Within r²SCAN, GaLu3C (Pm-3m) is found to have a crystallographic density D_x of 9.78 g/cm³, a signed distance to the hull of all other phases (positive above) of -80 meV atom⁻¹, a cohesive energy per atom of 5.33 eV atom⁻¹ and a total DOS at the Fermi energy of 0.07 per eV per atom.

Within HSE06, Nb4Zr3N8 (Cm) is found to have a calculated E_gap of 0.00 eV.

Ta2Ir5Si (Pbam) was studied in r²SCAN, where its crystallographic density D_x equals 19.02 g/cm³, its signed distance to the hull of all other phases (positive above) equals 146 meV atom⁻¹, its cohesive energy per atom equals 7.66 eV atom⁻¹ and its total DOS at the Fermi energy equals 0.58 per eV per atom.

Within r2SCAN+rVV10, CuFeAsI (P2_1) is found to have a crystallographic density D_x of 6.49 g/cm³, a signed distance to the hull of all other phases (positive above) of 100 meV atom⁻¹, a cohesive energy per atom of 3.49 eV atom⁻¹ and a total DOS at the Fermi energy of 0.23 per eV per atom.

CaIrO3-type sodium nickel fluoride was studied in r²SCAN, where its bulk elastic modulus equals 77 GPa.

Within r²SCAN, V4CrMg2Cu2NaO16 (C2/m) is found to have a ΔH_f of -2.29 eV atom⁻¹.

AlGa2La2N5 (Pnma) (treated as non-magnetic) was studied in r²SCAN, where its calculated E_gap equals 2.13 eV.

Within r²SCAN, Li2B3O4N (Cmc21) is found to have a volume of 6.7 A^3/atom.

Within r²SCAN, the (100) surface of SrCa2LaMnFeNb2O12 (Cc) (remark: may be polar) is found to have a specific surface energy of 0.95 J/m^2.

Ca5GeP2 (P2_1/c) was studied in r²SCAN, where its crystallographic density D_x equals 2.54 g/cm³ and its cohesive energy per atom equals 3.72 eV atom⁻¹.

UAgSmO5 (P2_1/c) was studied in r²SCAN (remark: 4f moments left out), where its net magnetization equals 0.00 μB/atom.

CuBS2 (P-4m2) was studied in r²SCAN, where its crystallographic density D_x equals 4.08 g/cm³ and its cohesive energy per atom equals 4.35 eV atom⁻¹.